Calculations on Mg2MnAs2O8 (P-1) with AM05 (remark: doubtful) yield a m_h* (harmonic average over directions) of 4.463 m0.
With PBEsol+D3(BJ), we obtain for Li₂MgCdAs₂ (No. 115) a m_h* (harmonic average over directions) of 0.183 m0.
With PBEsol, we obtain for NaZrPO₅ (No. 15) (+3.6% biaxial strain in (001), no Poisson relaxation) (remark: doubtful) a m_h* (harmonic average over directions) of 0.871 m0.
With rev-vdW-DF2, we obtain for HfSSe (No. 12) (under 3 GPa) (remark: doubtful: the gap is so narrow that the bands may be inverted) a m_h* (harmonic average over directions) of 0.387 m0.
Calculations on In₂Al₂STe₃ (No. 156) (under biaxial strain of +1% in the (0001) plane) with rev-vdW-DF2 yield a m_h* (harmonic average over directions) of 0.149 m0, a strain energy E_s of 1.392 meV/atom and a mean in-plane stress σ_∥ (positive = tensile) of 0.717 GPa.
Calculations on CdMn2O4 (Imma) with r2SCAN+rVV10 yield a m_h* (harmonic average over directions) of 0.953 m0 and a largest on-site spin moment of 4.070 μ_B.
With r2SCAN+D3(BJ), we obtain for ScBi₃Sb₂Te₉ (No. 156) a m_h* (harmonic average over directions) of 0.209 m0.
With PBEsol, we obtain for GaInCr₂O₈ (No. 164) a m_h* (harmonic average over directions) of 1.526 m0.
With optB88-vdW, we obtain for 4H-zinc sulfide (+1.8% shear, axes [0001] and [11̄00]) a m_h* (harmonic average over directions) of 0.431 m0, a strain energy E_s of 0.439 meV/atom and a shear stress of 0.424 GPa. In experiments on unstrained ZnS (phase not stated), the hole mass is 0.57 m_e (weighted average).
Calculations on C₁₈H₁₂N₄ (No. 2) (under 1 GPa) with PBEsol+D3(BJ) (remark: doubtful) yield a m_h* (harmonic average over directions) of 0.743 m0.
Calculations on 1:2 ordered perovskite barium magnesium tantalate (under 3 GPa) with HISS (remark: doubtful) yield a m_h* (harmonic average over directions) of 1.206 m0.
Calculations on B₈N₂AsP₃Sb₂ (No. 5) with LDA (remark: doubtful) yield a m_h* (harmonic average over directions) of 0.455 m0.